DFT results

DFT (r2SCAN) gives SrZn2 (Imma) (remark: metallic, and in good metals electrons carry most of the heat) a κ_el at 300 K from the Wiedemann–Franz relation of 16 W/m-K, a bulk-to-shear modulus ratio of 2.50, a longitudinal sound velocity of 3.43 km/s, a v_t of 1.75 km/s, an average sound velocity of 1.96 km/s, a Debye characteristic temperature of 205 K and a κ_L,min of 0.47 W/m-K.
hybrid DFT (HSE06) predicts that CuC10N2H8I2Cl2 (#2) has a magnitude of the largest Cu magnetic moment within atomic spheres of 0.67 μB.
DFT (r2SCAN) predicts that Ti4ZnC2Sb (#187) has an electronic density of states N(E_F) with SO coupling of 0.47 per eV per atom.
DFT (r2SCAN) predicts that MgPtSn (#62) has a V/N of 19.6 A^3/atom.
DFT (r2SCAN) gives LuBiCd2O6 (#148) an absolute value of eQV_zz/h at the oxygen nucleus of 5.00 MHz and a frequency of the uppermost O NQR line of 1.44 MHz.
DFT (r2SCAN) predicts that CaCu9Cd2 (#127) has a real relative permittivity (n² − k²) at 633 nm of -14 and an absorptive part ε_2 of the complex permittivity for 633 nm light of 8.4.
DFT (r2SCAN) gives Mn4Ni4GeSi3 (#6) (remark: metallic, and in good metals electrons carry most of the heat) a bulk-to-shear modulus ratio of 1.80, a longitudinal sound velocity of 6.08 km/s, a v_t of 3.44 km/s, an average sound velocity of 3.82 km/s, a Debye characteristic temperature of 494 K and a κ_L,min of 1.4 W/m-K.
r²SCAN+rVV10 predicts that ordered Mg0.5Zn0.5Te (#31) has a 3d orbital population per Zn atom (occupied states) of 10, an occupied Zn 3d band center relative to the valence band maximum of -6.57 eV, a 5s orbital population per Te atom (occupied states) of 1.9, an occupied Te 5s band center relative to the valence band maximum of -10.57 eV, a 5p orbital population per Te atom (occupied states) of 5.2 and an occupied Te 5p band center relative to the valence band maximum of -1.91 eV.
DFT (r2SCAN) predicts that Sc2NbRu3 (#65) has an elastic stiffness constant C11 of 294 GPa, an elastic stiffness constant C12 of 147 GPa, an elastic stiffness constant C13 of 96.5 GPa, an elastic stiffness constant C22 of 299 GPa, an elastic stiffness constant C23 of 106 GPa and an elastic stiffness constant C33 of 364 GPa.
DFT (r2SCAN) predicts that BaCu4Ga4 (I4/m) has a Drude plasma frequency of 2.83 eV, a v_F,rms of 5.72 ×10⁵ m/s, a ρ_0λ product of 40.0 ×10⁻¹⁶ Ω m², a lowest Drude plasma frequency of 2.30 eV, a maximum plasma frequency of 3.67 eV and a resistivity–mean free path product along the best axis of 27.1 ×10⁻¹⁶ Ω m².
DFT (r2SCAN) predicts that YCuS2 (#62) has a 4d orbital population per Y atom (occupied states) of 1.8, a 3d orbital population per Cu atom (occupied states) of 9.7, an occupied Cu 3d band center relative to the valence band maximum of -1.80 eV, a 3p orbital population per S atom (occupied states) of 4.9 and an occupied S 3p band center relative to the valence band maximum of -3.22 eV.
r²SCAN+rVV10 predicts that Ba2CuHfSe5 (Cmc21) has an average Bader volume of Ba of 26.0 Å3, an average Bader volume of Cu of 14.4 Å3, an average Bader volume of Hf of 13.7 Å3 and an average Bader volume of Se of 32.5 Å3.
DFT (r2SCAN) predicts that VNi6Cu2 (#189) has a nearest-neighbour bond length d(Ni–Cu) of 2.37 angstrom and a nearest-neighbour bond length d(V–Ni) of 2.38 angstrom.
DFT (r2SCAN) predicts that CoRhGa2 (#123) has a bare intraband plasma frequency ħω_p of 4.10 eV, a lowest-energy plasmon of 18.45 eV, a fraction of incident sunlight absorbed by an opaque specimen of 47 %, a visible light transmittance of a 10 nm film of 29 % and an interband ε_2 averaged over 800–2500 nm of 27.
DFT (r2SCAN) predicts that Sb6O13 (P21/m) has an energy separation between the two highest valence bands of 0.20 eV.
DFT (r2SCAN) predicts that CaPdBi (#62) has an interband ε_2 averaged over 800–2500 nm of 18.
r²SCAN+rVV10 gives CuTa2S4 (#156) a wavelength of the reflectance dip of 480 nm and a dip reflectivity R_dip of 31 %.
DFT (r2SCAN) predicts that Na2Cr2AsS6 (#12) has an opposite-spin valence band edge below the VBM of 0.58 eV and an absolute difference between majority- and minority-spin CBM energies of 1.46 eV.
DFT (r2SCAN) predicts that Pd4Pt2Cu3 (#12) has an interband imaginary permittivity ε″ at 0.5 eV of 98, an interband imaginary permittivity ε″ at 0.75 eV of 61, an interband imaginary permittivity ε″ at 1 eV of 42, an interband imaginary permittivity ε″ at 1.25 eV of 35, an interband imaginary permittivity ε″ at 1.5 eV of 28 and an interband imaginary permittivity ε″ at 2 eV of 19.
DFT (r2SCAN) gives Li2AgPb (#216) a bare intraband plasma frequency ħω_p of 6.39 eV, a lowest-energy plasmon of 2.12 eV, a transparency window width above the plasmon energy of 0.00 eV, a −ε_1/ε_2 at 633 nm of 1.5, a fraction of incident sunlight absorbed by an opaque specimen of 35 % and a visible light transmittance of a 10 nm film of 75 %.
r²SCAN+rVV10 predicts that Sr4PCl5 (Immm) has a hole effective mass along the a axis of 0.48 m_e, a hole effective mass along [010] of 3.6 m_e and a hole effective mass along the c axis of 39 m_e.
DFT (r2SCAN) predicts that CaIrB (#64) has an interband imaginary permittivity ε″ at 0.5 eV of 57, an interband imaginary permittivity ε″ at 0.75 eV of 19, an interband imaginary permittivity ε″ at 1 eV of 21, an interband imaginary permittivity ε″ at 1.25 eV of 25, an interband imaginary permittivity ε″ at 1.5 eV of 16 and an interband imaginary permittivity ε″ at 2 eV of 12.
r²SCAN+rVV10 predicts that GaCr4Te8 (F-43m) has an average net Bader charge per Ga atom of 0.67 e, an average net Bader charge per Cr atom of 0.99 e and an average net Bader charge per Te atom of -0.58 e.
r²SCAN+rVV10 gives SrPbGeS4 (#11) a formation energy relative to the convex hull of 20 meV/atom, a cohesive energy E_c of 4.16 eV per atom, a mass per unit volume of 4.77 g/cm³ and a spin-orbit-corrected formation energy per atom of -1.062 eV per atom.